Q: What does r²SCAN+rVV10 give for a tetragonal Ni4 Ru1(110) slab (space group I4/m) (film thickness 7.9 Å)?
A: The work function is 4.70 eV.

Task: estimate the GGA-PBEsol result for Li12As2BiP (space group Imm2) (remark: doubtful: the gap is so narrow that the bands may be inverted).
Answer: hole mass (harmonic mean over directions) 0.386 m_e

Task: estimate the r²SCAN+D4 result for Se substituting for O (site 3 of 4) in orthorhombic LiHZnCO4 (space group Pmn21) (sublattice concentration 1/16).
Answer: calculated widest gap near the Fermi level 3.562 eV and calculated gap between filled and empty levels 3.562 eV

Task: estimate the GGA-PBEsol result for a slab model of the (010) surface of Cu1 P4 (thickness t ≈ 7 Å).
Answer: work function 5.09 eV

Task: estimate the GGA-PBEsol result for the (100) surface of MnPdP (space group P4/nmm) (9.1 Å film).
Answer: surface energy 1.73 J/m2

Q: What does r²SCAN+SOC give for a tetragonal Ir2 La1 Sb1 Sn1(100) slab (space group P4/nmm) (film thickness 6.6 Å)?
A: The work function is 3.96 eV.

Q: What does HSE give for a wolframite-type magnesium molybdate(110) slab (film thickness 3.6 Å)?
A: The mean distance to the nearest neighbour is 1.793 Å, the distance between the film's outermost nuclei is 3.313 Å and the shortest distance between two atoms is 1.748 Å.

Q: What does r²SCAN give for a neutral missing Y atom (next to 3 Mg, 12 Rh and 1 Y) in monoclinic Mg1 Rh8 Y3 (space group Cm) (36 atoms per supercell)?
A: The mean outward shift of the defect site's first shell of neighbours is -0.146 Å and the largest shift of a host atom is 0.908 Å.

Task: estimate the GGA-PBEsol result for the (110) surface of Ba2HoTaO6 (space group Fm-3m) (11.9 Å film) (remark: doubtful: the run may have ended in a false, metastable or unconverged electronic or spin state).
Answer: ionization energy 4.25 eV

Q: What does MACE-MPA-0 (machine-learned potential) give for tetragonal Pd7 Ti1 (space group I4/mmm)?
A: The volume is 15.3 Å³/atom.

Task: estimate the HSE result for a monoclinic Hg2 Mg1 Te3(010) slab (space group Cc) (film thickness 6.9 Å).
Answer: surface energy 0.25 J/m2

Q: What does r²SCAN+D3(BJ)-ATM give for neutral antisite S on the Cd sublattice (site 5 of 6) in orthorhombic Cd8 S7 Se1 (space group Pmm2) (32 atoms per supercell)?
A: The calculated widest gap near the Fermi level is 1.069 eV and the calculated gap between filled and empty levels is 1.069 eV.

Task: estimate the SOGGA result for a tetragonal Cr1 Nb4 Si3(101) slab (space group I4/mcm) (film thickness 10.9 Å).
Answer: density of states within about 0.2 eV of the Fermi level 0.692 states/eV per atom

Task: estimate the vdW-DF-C09 result for a hexagonal Ga1 La1 Pt2(10-10) slab (space group P63/mmc) (film thickness 15.2 Å).
Answer: work function 3.39 eV

Task: estimate the HSE12 result for a tetragonal B1 Ga1 Ta4(110) slab (space group P4/mcc) (film thickness 8.5 Å) (remark: doubtful).
Answer: density of states within about 0.2 eV of the Fermi level 0.579 states/eV per atom

Task: estimate the r²SCAN result for Ta substituting for Hf in tetragonal Hf1 Mg1 Zn1 Zr1 (space group P4mm) (sublattice concentration 1/8).
Answer: density of states within about 0.4 eV of the Fermi level 0.677 states/eV per atom